First-principles data

FrRbK₂Br₃Cl in Pm, no. 6; MS1; enthalpy of mixing ΔH_mix from the P2/m end members FrRbK₂Cl₄ and FrRbK₂Br₄: 1.709 meV atom⁻¹